Simulation summary

crystal & space group & system & method & remark & result \\
\hline
Mn4RhSiB2 & I4/mcm, no. 140 & - & r²SCAN & - & mean atomic volume 11.2 Å^3/atom \\
Li2Mg4BiSbTe2 & Cm, no. 8 & - & r2SCAN+rVV10 & - & modulus of elasticity in shear 18 GPa; modulus of elasticity 46 GPa \\
Ti3Ag2Ge3 & P21/m, no. 11 & - & r²SCAN & - & magnetic moment per atom 0.00 μ_B/atom \\
FePd2Pt & P4/mmm & double counting: fixed, kelvin: 600 & r2SCAN+DMFT at 600 K with a fixed double counting, paramagnetic & - & paramagnetic DMFT band gap 0.0 eV; largest screened local moment along one axis from paramagnetic DMFT 2.95 μ_B; largest equal-time local moment along one axis in DMFT 3.08 μ_B \\
Hf2S5 & P21/m, no. 11 & - & r2SCAN+rVV10 & - & mean atomic volume 21.3 Å^3/atom \\
GaCl2F & Cmc21 & - & r2SCAN+rVV10 & - & magnetic moment per atom 0.00 μ_B/atom \\
PtSO4 (platinum(II) sulfate) & P42/m, no. 84 & start: HSE06 & G0W0 from HSE06 & - & smallest direct quasiparticle gap from G0W0 on top of HSE06 6.21 eV; G0W0 offset of the lowest direct gap above the band gap (HSE06 starting point) 0.18 eV \\
BiGeRuO7 & C2221, no. 20 & - & r2SCAN+rVV10 & - & magnetic moment per atom 0.00 μ_B/atom \\
Rh2Pd3Bi4 & Cmcm & - & r2SCAN+rVV10 & - & crystal density 12.29 g/cc; formation energy with respect to competing phases 11 meV/atom; cohesive energy (E_coh) 4.15 eV atom⁻¹; DOS(EF) 0.50 per eV per atom \\
NaLi3Bi2 & P-3m1, no. 164 & - & optB86b-vdW & - & crystal density 5.09 g/cc; formation energy with respect to competing phases 136 meV/atom; DOS(EF) 0.24 per eV per atom \\
Ti3VRu8Ge3Si & Pm-3m, no. 221 & double counting: fixed, bands: r2scan, kelvin: 600 & r2SCAN+DMFT at 600 K with a fixed double counting, paramagnetic & - & paramagnetic DMFT band gap 0.0 eV; largest screened local moment along one axis from paramagnetic DMFT 1.05 μ_B; largest equal-time local moment along one axis in DMFT 1.98 μ_B \\
Nb2V3Ge & R-3m, no. 166 & - & GGA-PBEsol & - & crystal density 7.77 g/cc; formation energy with respect to competing phases 22 meV/atom; DOS(EF) 0.93 per eV per atom \\
Co3Pd4Be5 & P4/mmm, no. 123 & - & r²SCAN & the magnetic order is undecided & largest site-resolved magnetic moment 2.14 μ_B; spontaneous magnetization 0.47 T; magnitude of the spin polarization at the Fermi level 28 %; energy gain of the FM state over the most stable alternative spin configuration 0.0 meV per magnetic atom \\
Pb11Mg18O40 & C2/m & light: lamp, lifetime: 1, gap: HSE06, bands: semilocal & a photovoltaic cell's simulation (drift-diffusion, with HSE06's gap and AMSET on r2SCAN's bands) & - & η_cell under lamp irradiation 15.0 %; open-circuit voltage (VOC) under the lamp 0.88 V; short-circuit responsivity under the lamp spectrum 237 mA/W; FF under lamp light 72 % \\
FePdPt & I4mm & - & r2SCAN with spin-orbit coupling, self-consistent & - & magnetic anisotropy energy density K calculated self-consistently with r²SCAN 2.68 MJ/m³; E_MCA per magnetic atom (self-consistent r2SCAN+SOC) 0.714 meV \\
YCuZrS4 & Imma & - & r²SCAN & - & bulk modulus B0 75 GPa \\
Cu2MnGeO4 & Pmn21, no. 31 & - & r2SCAN+U & - & crystal density 5.41 g/cc; formation energy with respect to competing phases 103 meV/atom \\
TaMoO & P-1, no. 2 & - & r²SCAN & - & ΔEf -1.47 eV atom⁻¹ \\
Tm3B49C7(001) surface & P1, no. 1 & - & r²SCAN & may be polar & E_surf 2.96 J/m^2 \\
AcFe5P3 & Cmcm, no. 63 & - & r²SCAN & - & modulus of elasticity in shear 66 GPa; modulus of elasticity 168 GPa \\
ReN2 (rhenium dinitride) & P4/mbm, no. 127 & - & r²SCAN & - & mean atomic volume 8.4 Å^3/atom \\
CuZnAlSe3 & C2221, no. 20 & - & r²SCAN & - & ΔEf -0.78 eV atom⁻¹ \\
Rb3Au4In & R3m, no. 160 & - & r²SCAN & - & mean atomic volume 33.4 Å^3/atom \\
CoMn2S3 & C2 & - & r2SCAN+rVV10 & - & magnetic moment per atom 0.33 μ_B/atom \\